Computed values

* cubic tantalum(III) nitride: r2SCAN (remark: doubtful) Fermi velocity averaged over the Fermi surface 9.870 10⁵ m/s
* orthorhombic PTe [No. 63]: optB88-vdW (remark: doubtful) Fermi velocity averaged over the Fermi surface 10.21 10⁵ m/s
* L12 Cu3Ag [No. 221]: HSE06 (remark: doubtful) Fermi velocity averaged over the Fermi surface 11.78 10⁵ m/s
* gamma-CuTi-type AgTi: OFR2 (remark: doubtful) Fermi velocity averaged over the Fermi surface 2.594 10⁵ m/s
* hexagonal molybdenum diphosphide [No. 191]: PBEsol (remark: doubtful) Fermi velocity averaged over the Fermi surface 5.666 10⁵ m/s
* hexagonal SnZnSr [No. 187]: rMS-RPBEl (remark: doubtful) Fermi velocity averaged over the Fermi surface 4.620 10⁵ m/s
* orthorhombic Ni3Cr [No. 47], +1% (001) biaxial strain: PBEsol Fermi velocity averaged over the Fermi surface 2.441 10⁵ m/s, largest local magnetic moment (spin contribution) 0.000 μB, strain energy per atom 2.753 meV atom⁻¹, mean in-plane stress σ_∥ (positive = tensile) 4.721 GPa
* tetragonal Pt2NbMg [No. 123]: TPSS (remark: doubtful) Fermi velocity averaged over the Fermi surface 5.848 10⁵ m/s
* hexagonal V2Zr [No. 191]: LDA (remark: doubtful) Fermi velocity averaged over the Fermi surface 2.618 10⁵ m/s
* cubic PuSi3 [No. 221]: LDA (remark: not the ground state) Fermi velocity averaged over the Fermi surface 1.946 10⁵ m/s, spin polarisation in the vicinity of the Fermi level 52.50 %, G_VRH 94.99 GPa, VRH-averaged elastic modulus E 224.1 GPa, C11 234.8 GPa, C12 57.36 GPa
* cubic AlTa [No. 221]: LDA (remark: doubtful) Fermi velocity averaged over the Fermi surface 4.729 10⁵ m/s
* cubic Cu3W [No. 225], -2.4% (001) biaxial strain: r²SCAN-L Fermi velocity averaged over the Fermi surface 3.395 10⁵ m/s, strain energy per atom 1.121 meV atom⁻¹, mean in-plane stress σ_∥ (positive = tensile) 0.023 GPa
* rhombohedral ZnCuRuSr [No. 160]: vdW-DF-cx (remark: doubtful) Fermi velocity averaged over the Fermi surface 3.988 10⁵ m/s
* TiSe2 [R-3m], +0.8% biaxial strain in the (0001) plane: r²SCAN+rVV10 Fermi velocity averaged over the Fermi surface 3.367 10⁵ m/s
* Fe3Pt [P4/mmm]: PBEsol (remark: doubtful) Fermi velocity averaged over the Fermi surface 2.517 10⁵ m/s, magnetocrystalline anisotropy energy E_MCA (positive favors an easy axis) 0.151 meV atom⁻¹, magnetocrystalline anisotropy energy density (positive for an easy axis) 1.953 MJ/m³
* tetragonal PdHf [No. 129], +1.5% (110) biaxial strain: r²SCAN+rVV10 (remark: doubtful) Fermi velocity averaged over the Fermi surface 2.494 10⁵ m/s
* cubic scandium monobismuthide [No. 221]: mBEEF (remark: doubtful) Fermi velocity averaged over the Fermi surface 3.173 10⁵ m/s
* hexagonal SnTi [No. 194]: rSCAN (remark: doubtful) Fermi velocity averaged over the Fermi surface 2.597 10⁵ m/s
* tetragonal MoTa2Cd [No. 123], fixed CdZr2Mo cell: LDA (remark: doubtful) Fermi velocity averaged over the Fermi surface 2.748 10⁵ m/s
* tetragonal InOsHf2 [No. 123], fixed Hf2FeIn cell: PBEsol (remark: doubtful) Fermi velocity averaged over the Fermi surface 3.017 10⁵ m/s
* trigonal silver indium disulfide [No. 156], fixed AgInSe2 cell: r2SCAN Fermi velocity averaged over the Fermi surface 2.957 10⁵ m/s
* Ni3Fe [I4/mmm]: optB86b-vdW Fermi velocity averaged over the Fermi surface 2.360 10⁵ m/s, spin polarisation in the vicinity of the Fermi level -67.13 %, largest local magnetic moment (spin contribution) 2.751 μB; vs lab value: Ni3Fe (phase not stated): ordered moment 2.91 μB (for Fe)
* cubic CaMg [No. 221]: TPSS (remark: doubtful) Fermi velocity averaged over the Fermi surface 5.463 10⁵ m/s
* cubic AlAu2Y [No. 225]: r2SCAN (remark: doubtful) Fermi velocity averaged over the Fermi surface 8.508 10⁵ m/s